{"formula": "an O vacancy near the interface of orthorhombic HfO2(100) on amorphous SiO2", "case": "5.0 Å into the amorphous SiO2 from interface 1, total charge 0, reaction: Si-Si + H2O → Si-OH + H-Si", "xc": "RPBE", "remark": "one path at one site in one model; may include a change elsewhere in the stack; not checked against measurements", "transition-state energy relative to the isolated neutral site and gas-phase H2O [eV]": 1.37}